PBEsol+D3 predicts that a neutral Si-on-Ge antisite (site 1 of 2) in Si2CGe (R3m) (32-atom cell) has a DOS near EF (about ±0.4 eV) of 0.205 states/eV per atom.

GGA-PBE gives SnGeSc2In2Se8 (C222, orthorhombic) a DOS near EF (about ±0.4 eV) of 0.232 states/eV per atom.

rev-vdW-DF2 gives TiNbCN (P-6m2, hexagonal) a DOS near EF (about ±0.4 eV) of 0.483 states/eV per atom.

rVV10 predicts that vanadium tin telluride (VSnTe4) (P2/m, monoclinic) has a DOS near EF (about ±0.4 eV) of 0.753 states/eV per atom and a max. atomic spin moment ms of 1.197 μB.

revPBE gives niobium titanium silicide (NbTi3Si4) (Pmmm, orthorhombic) a DOS near EF (about ±0.4 eV) of 0.621 states/eV per atom.

GGA-PBEsol gives Bi substituting for Ge in Si4GeC3 (Cmm2) (under -3% of biaxial strain in the (110) plane (on the ordered crystal's own axes), 1 in 4) (remark: doubtful) a DOS near EF (about ±0.4 eV) of 0.126 states/eV per atom.

TPSS gives Sr2RuSnO6 (I4/m) (remark: not the ground state) a DOS near EF (about ±0.4 eV) of 0.299 states/eV per atom, a spin polarization ratio near the Fermi energy of -89.88 % and a max. atomic spin moment ms of 1.431 μB.

WC gives 3R-calcium disilicide ((0001) biaxial strain, ε∥ = -1.2%) a DOS near EF (about ±0.4 eV) of 0.222 states/eV per atom.

GGA-PBE predicts that a neutral Te vacancy in PtTe (R-3m) (28-atom cell) has a DOS near EF (about ±0.4 eV) of 0.513 states/eV per atom.

SCAN predicts that molybdenum-site tantalum (Ta_Mo) in MoSiC2 (R3m, rhombohedral) (25% Ta substitution) has a DOS near EF (about ±0.4 eV) of 0.368 states/eV per atom.

GGA-PBE gives rock-salt indium monophosphide (remark: doubtful) a DOS near EF (about ±0.4 eV) of 0.506 states/eV per atom.

GGA-PBEsol predicts that Cd4SO3 (Pm-3m) (remark: doubtful) has a DOS near EF (about ±0.4 eV) of 0.024 states/eV per atom.